Calculated properties

[transition-state theory on optB88-vdW//r²SCAN+rVV10] methylated amorphous SiO2 as a model for SiOCH, with 2.8 Si–CH3 nm⁻² and 1.4 OH nm⁻², reaction [C4H10O3Si]H* + RuO4 → [C4H10O3Si]ORuO2(OH)* at a full inhibitor layer of butyltrihydroxysilane (bound by Si(nBu)(OH)3 → SiC4H11O3* + H*; 2.8 per nm²), 1.45 nm² cell, gas at 10 Pa (remark: not checked against measurements; an unconfirmed saddle; one patch of a glass that a learned potential made; the slab may have a lower form; with estimated vibrations): Arrhenius activation energy referenced to the adsorbed state at 250 °C = 0.91 eV, log10 of the first-order rate constant for reaction of the adsorbed species, in s⁻¹, at 250 °C = 3.6, log10 of the backward rate constant (s⁻¹) at 250 °C = 2.5, log10 of the forward rate per site in s⁻¹ at 250 °C, ignoring the reverse reaction = -2.8
[HSE06-D3(BJ)//r²SCAN+rVV10] a-HfO2 with an OH site density of 6.7 sites/nm², reaction Hf(NMe2)4 → HfC8H24N4(H)* (in which the surface's O-H bond parts, with what it took from the surface in brackets; Hf(NMe2)4 = tetrakis(dimethylamido)hafnium) at a full inhibitor layer of ethanol (bound by EtOH + OH* → C2H5O* + H2O; 5.9 per nm²), less one molecule per cell,, 1.19 nm² cell (remark: not checked against measurements; one patch of a glass that a learned potential made): saddle-point energy relative to the isolated reactants = -0.19 eV, barrier height measured from the adsorbed state = 0.75 eV, TS energy on the inhibited surface relative to that on the uninhibited surface, each at its best site = 2.28 eV
[RPBE on rescaled rev-vdW-DF2 geometries] Sb in place of one Si atom 3.1 Å below the Si-terminated PtSi(011) surface, axes b < a < c (remark: the same calculation in rev-vdW-DF2 missed its lab check on pure metals): energy change on replacing one silicon atom with antimony drawn from gaseous SbH3 less 3/2 H2, the removed atom going to solid silicon = 0.55 eV, E_segr from a like site at 5.1 Å depth to this site (negative if exothermic) = 0.02 eV
[ωB97M(2) with measured sublimation enthalpies and rev-vdW-DF2's formation energy of the solid] reaction TiCl4(g) + 4 SiH3N(CH3)2(g) → TiSi2(s) + 4 CH3NCH2(g) + 2 SiCl2(g) + 8 H2(g) (remark: the same calculation in ωB97M-V missed its lab check): reaction enthalpy ΔH at T = 298 K = 7.64 eV
[transition-state theory on r²SCAN+rVV10] amorphous InGaZnO4, one H2 molecule, at one cell's bottleneck, in a ring of 1 Ga, 1 In, 2 Zn and 4 O atoms, centred 2 Å from the nearest atom of the undisturbed glass, closest contact H to Zn 1.97 Å (remark: not checked against measurements; a learned potential made the glass; bonds of the glass change; for the intact gas, which may also react with the glass; uncertain by an order of magnitude or more; a real film may be far more permeable): log₁₀[P/(mol m⁻¹ s⁻¹ Pa⁻¹)] (that cell, dilute gas, 25 °C) = -42.2, log₁₀[P/(mol m⁻¹ s⁻¹ Pa⁻¹)] (that cell, dilute gas, 200 °C) = -31.6, log₁₀[P/(mol m⁻¹ s⁻¹ Pa⁻¹)] (that cell, dilute gas, 400 °C) = -26.3
[transition-state theory on r²SCAN+rVV10] pristine W(110), HfCl4 adsorbed on a full inhibitor layer of butanal (bound by butanal → C4H7O* + ½ H2; 4.0 per nm²), less one molecule per cell,, 1.48 nm² cell, gas at 10 Pa (remark: not checked against measurements; with estimated vibrations): log10 of the equilibrium site occupancy (fraction of sites) by the intact molecule at 250 °C, neglecting reactions = 0.0
[DFT-HSE06] Pca2_1 Hf0.5Zr0.5O2:(Y,Sc) with 3.12% Y and 3.12% Sc on the cation sublattice and 1.56% charge-compensating V_O on the O sublattice, stress-free, one quasi-random Hf15Zr15YScO63 cell (remark: not checked against measurements): bulk modulus (Voigt–Reuss–Hill average) = 210 GPa, VRH shear modulus = 106 GPa
[DFT (LDA)] polar Pca2₁ phase of HfO2 with 6.25 cat.% Y and 6.25 cat.% Nb, stress-free, one quasi-random Hf28Y2Nb2O64 cell, uniform polarization reversal through the tetragonal structure (remark: the same calculation in r2SCAN+rVV10 missed its lab check; real films switch at far lower fields): intrinsic switching field from the maximum slope of the energy path, forward = 15.5 MV/cm, backward-switching intrinsic Ec, from the steepest gradient of the energy–polarization path = 16.4 MV/cm
[DFT-r2SCAN] RuAl (ruthenium monoaluminide) in Pm-3m, #221, under a constant hydrostatic tension of 2 GPa, in tension along [111], other stresses relaxed, stress and strain counted from the hydrostatic state (remark: run without spin, though a magnetic state lies lower at the highest stress): length of the most stretched Ru–Al bond at 12.5% tensile strain = 2.913 Å
[scalar-relativistic LDA] isolated Kr⁰–Sn⁰ atom pair, lowest electronic state found, classical scattering by the repulsive part of the potential, by centre-of-mass energy (remark: not checked against measurements): diffusion cross section at 100 eV = 5.17 Å², diffusion cross section at 300 eV = 3.19 Å², diffusion cross section at 1000 eV = 1.78 Å², diffusion cross section at 3000 eV = 0.928 Å²
[DFT (LDA)] HfO2:Y,Ge (P21/c monoclinic), Y on 12.5% and Ge on 6.25% of cation sites, compensating vacancies on 3.12% of O sites, stress-free, one quasi-random Hf26Y4Ge2O62 cell (remark: not checked against measurements): ΔE relative to the polar Pca2_1 phase = -26.2 meV per formula unit
[optB88-vdW//r²SCAN+rVV10] Si(100)-(2×1), with one H on each dimer atom, reaction Mo(C6H6)2 → Mo(C6H6)* + C6H6, 1.18 nm² cell (remark: r2SCAN+rVV10 missed its lab check on barriers; a lower path may exist; a structure isn't fully relaxed; other bonds change too; the saddle covers only part of the step): saddle-point energy relative to the isolated reactants = 0.83 eV
[DFT-PBEsol] Σ3 (110) twist grain boundary in bcc Mo (remark: not checked against measurements): ideal work of separation = 5.64 J/m2
[transition-state theory on rev-vdW-DF2//r²SCAN+rVV10 (no better than guessing on published processes)] clean ruthenium (0001) versus OH-terminated amorphous SiO2 (4.1 OH/nm²), initial uptake of RuO4 after the inhibitor butyl(dimethylamino)dimethylsilane (100 Pa; a layer with a one-molecule gap in each cell wherever it stays), precursor at 10 Pa (remark: this method missed its lab check on sticking probabilities; first steps on ideal surfaces, not a film's selectivity; one patch of a glass that a learned potential made; the slab has a lower form; this approach missed its lab check on selectivity; uptake on Ru(0001) may be too high; uptake on SiO2 may be too high): log10 of the uptake selectivity for Ru(0001) over SiO2 (ratio of rates) at 150 °C = 10.9, log10 of the uptake selectivity for Ru(0001) over SiO2 (ratio of rates) at 250 °C = 9.8
[ωB97M-V//r²SCAN+rVV10] LaF3(0001) surface, reaction La* + 3 F* + Hdmae(g) → La vacancy + LaF2(dmae)(g) + HF(g) (dmae = 2-dimethylaminoethoxide) at a top La atom (originally bonded to 9 F), 1.33 nm² cell (remark: r2SCAN+rVV10 missed its lab check on which materials etch): net reaction energy per atom removed = 6.51 eV
[DFT-r2SCAN] amorphous phase of In-Ga-Zn-O with 5:1:6 cation stoichiometry, Zn atom (bonded to 4 O; 3.19 Å from the defect) (the higher in shift of 2 such) at an O vacancy holding two H (charge 0; as two H on metals; the missing O was bonded to 2 In and 1 Ga; nearest metals Ga at 1.8 Å, In at 2.1 Å, Zn at 3.0 Å, In at 3.2 Å and Zn at 3.4 Å) (remark: not checked against measurements; a learned potential made the glass; includes a lasting rearrangement of the glass; with the core hole its sign may differ): initial-state contribution to the Zn 1s binding energy shift from the average over Zn atoms in the defect-free film = 0.15 eV, initial-state Zn 1s core-level binding energy shift relative to the same atom in the defect-free structure = -0.04 eV